Simulation summary

At the r2SCAN level, ZnO (zinc oxide) (P63mc) (wurtzite, [2-1-10] tension under constant 2 GPa hydrostatic tensile stress, other stress components relaxed, stress and strain relative to the hydrostatic state) shows a true tensile stress at 15% strain of 15.7 GPa, a true tensile stress at 17.5% strain of 17.0 GPa, a true tensile stress at 18.2% strain of 17.3 GPa and a true tensile stress at 20% strain of 16.6 GPa.
According to harmonic transition-state theory on rev-vdW-DF2, decomposition of SiH3Cl* to SiH2Cl* + H* on Co/Si-terminated CoSi(100) preloaded with 1.9 (EtCp)/nm² (slab cell with a surface area of 1.56 nm²) (remark: this method missed its lab check on clean surfaces' barriers) has a log10 of the reverse rate coefficient in s⁻¹ per surface site at 300 °C, for unit coverages of the reacting species of 8.8 and a base-10 logarithm of the reaction probability per incident gas molecule at 300 °C, if not blocked by the layer of 0.0.
At the ωB97M-V/C-PCM//B3LYP-D4 level, the aqueous cleavage of the Si-O bond of SiF2-O in the ring SiF2O(SiH2O)3 (a cluster model of SiO2) by H3PO4 (3 further explicit waters, etchant at 1 mol/L, associative path) (remark: this method missed its lab check) shows a ΔG of the reactant complex vs. separated reactants (25 °C) of 19.3 kJ mol⁻¹, a Gibbs energy of activation Δ‡G for TS1 measured from the isolated reactants (formation of the Si-O bond, 25 °C) of 25.3 kJ mol⁻¹, a free energy of intermediate 1 (adduct) at 25 °C with respect to the separated reactants of 24.3 kJ mol⁻¹, a G_rel of intermediate 2 (adduct, 25 °C, reference: reactants at infinite separation) of 57.2 kJ mol⁻¹, a relative Gibbs energy of TS3 (Si-O scission, 25 °C, separated reactants = 0) of 63.2 kJ mol⁻¹ and a ΔG(separated reactants → product complex) at 25 °C of 44.5 kJ mol⁻¹.
At the rev-vdW-DF2 level, gaseous NiC16H40O8Sb2, the monomer of Ni2(C8H20O4Sb)4 (from the crystal with space group P-1, 1 formula unit per primitive cell) shows a dipole moment of 2.23 D.
At the r2SCAN+rVV10 level, Zr(NMe2)4 adsorbed on bare bixbyite In2O3(111) (molecular adsorption, coverage 0.56 nm⁻²) (remark: not checked against measurements) shows an E_ads (negative for stable adsorption) of -3.46 eV.
At the PBEsol on r2SCAN geometries level, a recoiling O atom in InGaZnO4 (layered, Ga/Zn-ordered structure, axes b < a < c, bonded to 3 In and 1 Zn, 182-atom cell at 0 K, kicked about 3° off [100], 60° from pointing at a bonded neighbour, on a line that passes 0.9 Å from the In atom 3.9 Å ahead, one trajectory after a recoil of 14.3 eV) (remark: not checked against measurements; may depend on the k-points and the cell's size) shows a stored defect energy after relaxation of 4.97 eV.
According to DD-PBE0 on HSE06 geometries, the tungsten–vacancy complex (W_{Hf}–V_{Hf}) in baddeleyite-type hafnia (charge -3, spin 1/2, about C1 symmetry, nucleus: Hf with 7 O at 2.06 to 2.25 Å, 3.48 Å from the atom with the most spin) has a spin density integrated over the atom's Voronoi cell of 0.002 electrons.
At the PBEsol on HSE06 geometries level, the lithium–tin complex (Li_{Ga}–Sn_{Ga}) in monoclinic gallium(III) oxide (charge +1, spin 1, on the Ga site with 4 O at a mean 1.84 Å and the Ga site with 6 O at a mean 2.00 Å, about Cs symmetry, nucleus: Ga with 4 O at 1.82 to 1.86 Å, 3.31 Å from the atom with the most spin, mean of 2 alike) (remark: the sign means little, as η is near 1) shows an e²qQ/h for ⁶⁹Ga of 17.3 MHz.